When ZrNb₃Al₂C₂ [P3m1, no. 156] is calculated with PBEsol (remark: without LO-TO splitting), the highest zone-center phonon is 646 cm-1. When Ta₂Co₃Sn [P6₃/mmc, no. 194] is calculated with PBEsol (remark: without LO-TO splitting), the highest zone-center phonon is 376 cm-1. We ran PBEsol on CaYCu₂Ga₄ [Amm2, no. 38] (remark: without LO-TO splitting) and found that its highest zone-center phonon is 232 cm-1. We ran Stillinger-Weber (force field) on CdZn4Se2Te3 [Cm] (remark: without LO-TO splitting) and found that its highest zone-center phonon is 311 cm-1. We ran LDA on RhIn₄ [P4/mmm, no. 123] (remark: without LO-TO splitting) and found that its highest zone-center phonon is 195 cm-1. We ran rVV10 on ThOPo [P4/nmm, no. 129] (remark: without LO-TO splitting) and found that its highest zone-center phonon is 411 cm-1. When SrCaZn₂Si₂ [P3̄m1, no. 164] is calculated with PET-OMat-S (machine-learned potential) (remark: without LO-TO splitting), the highest zone-center phonon is 296 cm-1. We ran PET-MAD-S 1.6+D3(BJ) (machine-learned potential) on CdAt₂ [R3̄m, no. 166] (remark: without LO-TO splitting) and found that its highest zone-center phonon is 127 cm-1. When half-Heusler TiRhSb is calculated with PBEsol (remark: without LO-TO splitting), the highest zone-center phonon is 233 cm-1. We ran PBEsol on Mg2Zn3S4Se [Imm2] (remark: without LO-TO splitting) and found that its highest zone-center phonon is 403 cm-1. We ran Stillinger-Weber (force field) on Cd₃SSeTe [P6₃mc, no. 186] (remark: without LO-TO splitting) and found that its highest zone-center phonon is 351 cm-1. When Ti₂W₂CN [I4̄m2, no. 119] is calculated with PBEsol (remark: without LO-TO splitting), the highest zone-center phonon is 706 cm-1. We ran r2SCAN on Cr2CoGe [F-43m] (remark: doubtful; without LO-TO splitting) and found that its highest zone-center phonon is 269 cm-1. When Cu₈In [I4/mmm, no. 139] is calculated with PBEsol (remark: without LO-TO splitting), the highest zone-center phonon is 230 cm-1. When SrTiF₆ [R3̄m, no. 166] is calculated with PET-MAD-S 1.6+D3(BJ) (machine-learned potential) (remark: without LO-TO splitting), the highest zone-center phonon is 633 cm-1. We ran SevenNet-0 (machine-learned potential) on Ti₃MoCu₂ [P4/mmm, no. 123] (remark: without LO-TO splitting) and found that its highest zone-center phonon is 200 cm-1. We ran PBEsol on MnPd₂Ga [I4/mmm, no. 139] (remark: without LO-TO splitting) and found that its highest zone-center phonon is 229 cm-1. When YGaSe₂ [R3̄m, no. 166] is calculated with PBEsol (remark: without LO-TO splitting), the highest zone-center phonon is 207 cm-1. When In₂AlAs₂Sb [I4̄m2, no. 119] is calculated with PBEsol (remark: without LO-TO splitting), the highest zone-center phonon is 323 cm-1. When TiNiAl₂ [Cmcm, no. 63] is calculated with MACE-MPA-0 (machine-learned potential) (remark: without LO-TO splitting), the highest zone-center phonon is 345 cm-1. When CaOCl [C2/m, no. 12] is calculated with rVV10 (remark: without LO-TO splitting), the highest zone-center phonon is 816 cm-1. When Zr₃Ti₂N₅ [Immm, no. 71] is calculated with PET-MAD-S 1.6 (machine-learned potential) (remark: without LO-TO splitting), the highest zone-center phonon is 536 cm-1. We ran MACE-MPA-0 (machine-learned potential) on Hg₃ZnSe₂Te₂ [R3m, no. 160] (remark: without LO-TO splitting) and found that its highest zone-center phonon is 174 cm-1. When HfCo₂Ga₅ [I4/mmm, no. 139] is calculated with MACE-MPA-0 (machine-learned potential) (remark: without LO-TO splitting), the highest zone-center phonon is 251 cm-1. We ran EAM (force field) on Mo₂Ni [I4/mcm, no. 140] (remark: without LO-TO splitting) and found that its highest zone-center phonon is 342 cm-1. We ran PBEsol on Co₃Zn₂Ge₂ [R3̄m, no. 166] (remark: without LO-TO splitting) and found that its highest zone-center phonon is 301 cm-1. We ran PET-OMAD-S (machine-learned potential) on Mg₃HfAu₄ [P4/mmm, no. 123] (remark: without LO-TO splitting) and found that its highest zone-center phonon is 268 cm-1. When Y₂ScN₃ [P3̄m1, no. 164] is calculated with PBEsol (remark: without LO-TO splitting), the highest zone-center phonon is 586 cm-1. When SrNi₂ZnF₈ [Cmmm, no. 65] is calculated with PET-OMat-S (machine-learned potential) (remark: without LO-TO splitting), the highest zone-center phonon is 484 cm-1. We ran PBEsol on Sn₃TeSe₃ [P2₁/m, no. 11] (remark: without LO-TO splitting) and found that its highest zone-center phonon is 194 cm-1. We ran MACE-MPA-0 (machine-learned potential) on Mn3Pd7 [C2/m] (remark: not the ground state; without LO-TO splitting) and found that its highest zone-center phonon is 199 cm-1. We ran PET-MAD-S 1.6 (machine-learned potential) on Sr₂CuGa [R3m, no. 160] (remark: without LO-TO splitting) and found that its highest zone-center phonon is 173 cm-1.